Calculated properties

O vacancy close to the GaN(1$\bar{1}$00)/SiO$_2$ interface, 1.5 Å into the amorphous SiO2 from interface 1, at a site bonded to 2 Si by TASK (remark: one site in one model; the defect moves or rebonds away from this site; the same calculation in HSE06 missed its lab check) -> transition level above valence band of GaN (+2/0) 2.11 eV
near-interface O_i at the GaN(0001)/Al$_2$SiO$_5$ interface, 0.0 Å into the amorphous Al2SiO5 from interface 2, the N face, (000-1), of GaN against Al2SiO5, bonded to 1 Al + 3 Ga at charge +2, bonded to 1 Ga + 2 Si at charge -2 by HSE06 hybrid DFT (remark: one site in one model; a metastable level; this method missed its lab check) -> transition level above valence band of GaN (0/-1) 2.95 eV, transition level below conduction band of GaN (0/-1) 0.26 eV, transition level above valence band of amorphous Al2SiO5 (0/-1) 3.90 eV, transition level below conduction band of amorphous Al2SiO5 (0/-1) 1.82 eV, transition level above valence band of GaN (-1/-2) 2.28 eV, transition level below conduction band of GaN (-1/-2) 0.93 eV
substitutional C on the Ga site near the interface of Si$_3$N$_4$ on the polar faces of GaN, 5.7 Å into the GaN from interface 1, the Ga face, (0001), of GaN against Si3N4 by HISS (remark: one site in one model; the same calculation in HSE06 missed its lab check) -> transition level above valence band of GaN (+1/0) 3.43 eV
near-interface O_i at the GaN(0001)/Al$_2$O$_3$ interface, 3.8 Å into the amorphous Al2O3 from interface 1, the Ga face, (0001), of GaN against Al2O3, bonded to 2 Al + 1 Ga at charge 0, bonded to 2 Al + 1 Ga at charge -2 by HSE06 hybrid DFT (remark: one site in one model; a metastable level; includes a wider rearrangement of the stack; the defect moves or rebonds away from this site; this method missed its lab check) -> transition level above valence band of GaN (-1/-2) 0.57 eV, transition level below conduction band of GaN (-1/-2) 2.64 eV, transition level above valence band of amorphous Al2O3 (-1/-2) 1.11 eV, transition level below conduction band of amorphous Al2O3 (-1/-2) 4.32 eV
Ga vacancy near the interface of coherently strained Al$_{0.25}$Ga$_{0.75}$N on GaN(0001), 1.0 Å into the Al0.25Ga0.75N from interface 2, the N face, (000-1), of GaN against Al0.25Ga0.75N, at a site bonded to 4 N by TASK (remark: one site in one model; the same calculation in HSE06 missed its lab check) -> transition level above valence band of GaN (0/-1) 0.85 eV, transition level above valence band of GaN (-1/-2) 1.23 eV, transition level above valence band of GaN (-2/-3) 1.63 eV